Crystal  Symmetry  System  Method  Remark  Result  measured
TlTaSe3 (010) surface  Pnma  7.2 Å film  HSE06  -  theoretical band gap 2.4 eV  -
Ag2HgGeSSe3  Cm  -  r2SCAN  -  theoretical minimum direct band gap 0.217 eV  -
LaLuNb2O8  P2  neutral lithium interstitial, 24-atom cell  MS1  -  net μ_spin per cell 1.001 μB; largest on-site spin moment 0.310 μB  -
MgCd3SSe3  Cm  -  PBEsol  without LO-TO splitting  highest phonon wavenumber at q = 0 (without LO–TO splitting) 314 cm^-1  -
TiPdNi2Ge2  P4mm  substitutional arsenic impurity at the germanium site (next to 4 Ni, 4 Pd and 1 Ti), 1 in 8  PBEsol  -  density of states N(E) averaged over approximately EF ± 0.4 eV 0.906 states/eV per atom; net μ_spin per cell 0.000 μB; largest on-site spin moment 0.000 μB  -
MoCu3Te4  P-43m  P substituting for Te, 1 in 16  r²SCAN+SOC  doubtful: it includes the strain energy of another functional's geometry  ΔE_sub -0.5 eV  -
Ni2AgCuAl6  P3m1  -  HISS  -  density of states N(E) averaged over approximately EF ± 0.4 eV 0.152 states/eV per atom  -
Fe2NiAs (100) surface  I-4  9.1 Å film  HSE06  -  magnetic moment 1.6 μ_B/atom  -
AgH3NBr  P2_1/m  substitutional mercury impurity at the silver site, 1 in 8  r2SCAN  -  net μ_spin per cell 1 μB; largest on-site spin moment 0.232 μB  -
NiAs-type NbS  P63/mmc  -  HSE06  doubtful: it includes the strain energy of another functional's geometry  heat of formation -1.1 eV atom⁻¹  -
CoPS (010) surface  P2_1/c  8.0 Å film  HSE06  -  theoretical band gap 0.6 eV  bulk CoPS (pyrite-type derivative, tetragonal): band gap 0.4 eV (298 K)
ZrMoSe4  -  substitutional bismuth impurity at the selenium site (next to 2 Mo and 1 Zr) in a sheet, 1 in 24  r2SCAN  doubtful: a missing or small moment may come from starting with too little spin, or none  work function Φ 5.7 eV  -
BaCuAs  I4_1md  -  HSE06  -  theoretical band gap 0.7 eV  -
Mg4ZnSe5  R3m  (11-20) surface, 6.2 Å film  r2SCAN  -  surface energy σ 0.5 J/m²  -
CsNa2Bi  Fm-3m  -  SevenNet-l3i5 (machine-learned potential)  -  atomic volume 35 Å³/atom  -
InGa2AlAs4  C2/m  neutral arsenic on the gallium site, 32-atom cell  HSE06  -  density of states N(E) averaged over approximately EF ± 0.4 eV 0.275 states/eV per atom  -